First-principles data

crystal & symmetry & case & functional & remark & equilibrium Ea for Hf-vacancy-assisted diffusion from the ground-state site, Hf-rich [eV] & C-rich equilibrium activation enthalpy of diffusion via V_Hf, with its most stable site as the zero of energy [eV] \\
\hline
HfC & Fm-3m & Na impurity, rich limits from the elemental reference phases or the onset of spontaneous vacancy formation, neglecting secondary compound phases & r²SCAN & this method missed its lab check; this route is in doubt & 11.08 & 9.64 \\